Computed values

Calculations on TiMoGeSi3 (space group C2) with GGA-PBEsol yield a lowest optical phonon at the zone centre (negative if imaginary) of 155.2 cm⁻¹, an electron-phonon coupling constant λ of 0.333 and an electrons' mean free path at 300 K of 7.432 nm.
Calculations on Au2Cu2Sn (space group I4mm) with GGA-PBEsol yield a lowest optical phonon at the zone centre (negative if imaginary) of 52.38 cm⁻¹.
With AM05, we obtain for cubic Ba₂MgSeO₆ (space group No. 225) a lowest optical phonon at the zone centre (negative if imaginary) of 132.3 cm⁻¹.
With GGA-PBEsol, we obtain for hexagonal CaAlAsO (space group No. 186) a lowest optical phonon at the zone centre (negative if imaginary) of 75.48 cm⁻¹, a mean electronic relative permittivity of 6.595 and a long-wavelength refractive index (mean over directions) of 2.568.
With HSE, we obtain for scheelite-type BaWO4 (space group I41/a) (+1.2% shear strain between [110] and [001]) a lowest optical phonon at the zone centre (negative if imaginary) of 64.57 cm⁻¹.
With LDA, we obtain for NiAs-type niobium monosulfide (+2% [1-100] uniaxial strain, lateral dimensions fixed) a lowest optical phonon at the zone centre (negative if imaginary) of 150.0 cm⁻¹.
Calculations on BaV2O6 (space group C2/m) with GGA-PBEsol yield a lowest optical phonon at the zone centre (negative if imaginary) of 64.33 cm⁻¹.
With MACE-MPA-0 (machine-learned potential), we obtain for LaCo2Ga (space group R-3m) (remark: doubtful: it relaxed to a cell whose proportions differ from the given one's by over 8%) a lowest optical phonon at the zone centre (negative if imaginary) of 64.11 cm⁻¹.
Calculations on rhombohedral Pb₃Sn₂S₂Se₃ (space group No. 160) (biaxial ε_∥ = -1.5%, (11-20) plane) with r²SCAN yield a lowest optical phonon at the zone centre (negative if imaginary) of -37.62 cm⁻¹.
With GGA-PBEsol, we obtain for tetragonal Mg₂HgCd₂S₅ (space group No. 119) (at 1.5 GPa) a lowest optical phonon at the zone centre (negative if imaginary) of 26.67 cm⁻¹.
Calculations on trigonal Fe₅Pb (space group No. 164) with HSE yield a lowest optical phonon at the zone centre (negative if imaginary) of 101.8 cm⁻¹.
With PET-OMat-S (machine-learned potential), we obtain for monoclinic Cd₄TaNbN₆ (space group No. 5) a lowest optical phonon at the zone centre (negative if imaginary) of 54.91 cm⁻¹.
Calculations on monoclinic TiPtS₂Se₂ (space group No. 8) with PET-MAD-S 1.6+D3(BJ) (machine-learned potential) yield a lowest optical phonon at the zone centre (negative if imaginary) of 69.62 cm⁻¹, a mean lattice thermal conductivity at 300 K of 8.729 W/(m K) and a mean lattice thermal conductivity at 300 K with a single isotope of each element of 8.830 W/(m K).
With r²SCAN, we obtain for Sr2Ca4TeSe5 (space group C2) a lowest optical phonon at the zone centre (negative if imaginary) of 83.75 cm⁻¹.
Calculations on rhombohedral cesium hexabromoniobate(V) (space group No. 166) (fixed CsNbCl₆ cell) with GGA-PBEsol yield a lowest optical phonon at the zone centre (negative if imaginary) of -36.65 cm⁻¹.
Calculations on KNa2Ag3SbP (space group R3m) with GGA-PBEsol yield a lowest optical phonon at the zone centre (negative if imaginary) of 56.09 cm⁻¹.
With GGA-PBEsol, we obtain for monoclinic Cs₂K₂Cd₄AsP₃ (space group No. 8) (at 2 GPa) a lowest optical phonon at the zone centre (negative if imaginary) of 38.73 cm⁻¹.
With r²SCAN, we obtain for tetragonal MgCd₂S₂Se (space group No. 119) (biaxial ε_∥ = +0.8%, (001) plane) a lowest optical phonon at the zone centre (negative if imaginary) of 46.81 cm⁻¹, a mean lattice thermal conductivity at 300 K of 7.137 W/(m K), a lattice thermal conductivity across the c axis at 300 K of 8.014 W/(m K) and a mean lattice thermal conductivity at 300 K with a single isotope of each element of 7.316 W/(m K).
With GGA-PBEsol, we obtain for trigonal Cu₃CdZn₂Te₆ (space group No. 156) a lowest optical phonon at the zone centre (negative if imaginary) of 18.76 cm⁻¹.
With GGA-PBEsol, we obtain for monoclinic CdAl₂Te₂Se₂ (space group No. 5) a lowest optical phonon at the zone centre (negative if imaginary) of 51.95 cm⁻¹, a mean electronic relative permittivity of 7.502 and a long-wavelength refractive index (mean over directions) of 2.739.
With SevenNet-0 (machine-learned potential), we obtain for monoclinic Ca₄TeSF₄ (space group No. 12) a lowest optical phonon at the zone centre (negative if imaginary) of 54.90 cm⁻¹.
With LDA, we obtain for trigonal SrCaNBr (space group No. 164) a lowest optical phonon at the zone centre (negative if imaginary) of 56.58 cm⁻¹.
With GGA-PBEsol, we obtain for ZnCuSi (space group F-43m) a lowest optical phonon at the zone centre (negative if imaginary) of 138.8 cm⁻¹, an electron-phonon coupling constant λ of 0.363 and an electrons' mean free path at 300 K of 13.60 nm.
Calculations on rhombohedral GeSb₂Se₂Te₂ (space group No. 166) (biaxial ε_∥ = -2%, (10-10) plane) with r²SCAN yield a lowest optical phonon at the zone centre (negative if imaginary) of -71.52 cm⁻¹.
With r²SCAN, we obtain for rhombohedral Na₃MoO₃F₃ (space group No. 146) (biaxial ε_∥ = -1.5%, (0001) plane) a lowest optical phonon at the zone centre (negative if imaginary) of 133.8 cm⁻¹, a mean electronic relative permittivity of 2.459, a long-wavelength refractive index (mean over directions) of 1.568 and a birefringence (extraordinary less ordinary index) of -0.092.
Calculations on rhombohedral Hf₂V₃Co (space group No. 166) with HSE yield a lowest optical phonon at the zone centre (negative if imaginary) of 38.90 cm⁻¹.
With PET-MAD-S 1.6 (machine-learned potential), we obtain for tetragonal InGa₂P₂As (space group No. 119) a lowest optical phonon at the zone centre (negative if imaginary) of 73.72 cm⁻¹, a mean lattice thermal conductivity at 300 K of 30.93 W/(m K), a lattice thermal conductivity across the c axis at 300 K of 33.70 W/(m K) and a mean lattice thermal conductivity at 300 K with a single isotope of each element of 31.54 W/(m K).
Calculations on monoclinic La₂AuCu (space group No. 6) with GGA-PBEsol yield a lowest optical phonon at the zone centre (negative if imaginary) of 63.93 cm⁻¹, an electron-phonon coupling constant λ of 0.718 and an electrons' mean free path at 300 K of 3.257 nm.
With rVV10, we obtain for romarchite (tin monoxide) (-3% [110] uniaxial strain, lateral dimensions fixed) a lowest optical phonon at the zone centre (negative if imaginary) of 108.3 cm⁻¹.
With r²SCAN, we obtain for orthorhombic SrCaPt₂Mg (space group No. 44) a lowest optical phonon at the zone centre (negative if imaginary) of 81.78 cm⁻¹.
Calculations on monoclinic Ag₂HgGeSSe₃ (space group No. 8) with PET-OMAD-S (machine-learned potential) yield a lowest optical phonon at the zone centre (negative if imaginary) of 21.94 cm⁻¹.
With r²SCAN, we obtain for tetragonal Ni₂AuAg₃ (space group No. 123) a lowest optical phonon at the zone centre (negative if imaginary) of 53.29 cm⁻¹.